{"formula": "Ta3C2", "sg": "P-3m1", "case": "(0001) surface", "xc": "r2SCAN", "E_surf [J/m²]": 2.6}
{"formula": "Mg2PN3", "sg": "Cmc21", "case": "start: r²SCAN", "xc": "G0W0 from r2SCAN", "min. Eg^dir (G0W0, r2SCAN start) [eV]": 6.60, "difference between the direct and fundamental band gaps (G0W0 from r2SCAN) [eV]": 0.77}
{"formula": "TaTe3", "sg": "Cmcm", "case": "scheme: MBD-FI, parts: layers", "xc": "HSE06+MBD-FI (on r2SCAN+D4's structures)", "interlayer binding energy (HSE06+MBD-FI) [meV/Å²]": 27.59}
{"formula": "tetragonal CaMgGa3", "sg": "I-4m2, #119", "case": "(1 1 0) face", "xc": "r2SCAN", "E_surf [J/m²]": 0.9}